Calculated properties

Calculations on ZrB (zirconium monoboride) in Cmcm with GGA-PBEsol yield a density of states within about 0.2 eV of the Fermi level of 0.734 states/eV per atom, a mean Fermi velocity of 3.695 10⁵ m/s, a shear modulus (Hill average) of 129.0 GPa, a Young's modulus (Hill average) of 311.1 GPa, a Poisson's ratio (Hill average) of 0.206 and a longitudinal speed of sound in a polycrystal of 7.364 km/s.
With GGA-PBEsol, we obtain for TiCoAgCu in P4mm (at 8 GPa) a density of states within about 0.2 eV of the Fermi level of 0.880 states/eV per atom, a mean Fermi velocity of 2.104 10⁵ m/s, a Drude plasma energy (mean over directions) of 3.683 eV, a Drude plasma energy (in the basal plane) of 4.168 eV, a Drude plasma energy (along c) of 2.438 eV and a resistivity times mean free path, ρλ (mean over directions) of 12.01 10⁻¹⁶ Ω m².
With MS-B86bl, we obtain for CaPt2BP in I4mm (with the lattice vectors of CaCo2BP) a density of states within about 0.2 eV of the Fermi level of 0.319 states/eV per atom.
With r²SCAN, we obtain for full-Heusler MnCo2Al a density of states within about 0.2 eV of the Fermi level of 0.568 states/eV per atom, a mean Fermi velocity of 1.893 10⁵ m/s, a spin polarisation near the Fermi level of 30.95 % and a largest spin moment on one atom of 2.918 μB.
Calculations on Zr2PdSb3 in P-4m2 with r²SCAN+SOC yield a density of states within about 0.2 eV of the Fermi level of 0.461 states/eV per atom.
With optB86b-vdW, we obtain for MgZn2Sn2Se5 in R3m a density of states within about 0.2 eV of the Fermi level of 0.100 states/eV per atom.
Calculations on TaRuCo in P63/mmc (uniaxial strain ε = -3% along [0001]) with v2-sregTM yield a density of states within about 0.2 eV of the Fermi level of 0.630 states/eV per atom.
With r²SCAN, we obtain for GaAl2BSb4 in R3m a density of states within about 0.2 eV of the Fermi level of 0.032 states/eV per atom.
With revTPSS, we obtain for Y3GaSe2 in Immm ((001) biaxial strain, ε = -2%) a density of states within about 0.2 eV of the Fermi level of 0.215 states/eV per atom.
Calculations on ordered InSb0.25As0.75 in Pm-3m with PBEsol+SOC yield a density of states within about 0.2 eV of the Fermi level of 0.583 states/eV per atom.
Calculations on ordered Sr0.5Ca0.5Cu in Amm2 with vdW-DF-cx yield a density of states within about 0.2 eV of the Fermi level of 0.558 states/eV per atom and a mean Fermi velocity of 5.114 10⁵ m/s.
With WC, we obtain for ordered Hf0.5Zr0.5Ge in R-3m a density of states within about 0.2 eV of the Fermi level of 0.260 states/eV per atom and a mean Fermi velocity of 4.805 10⁵ m/s.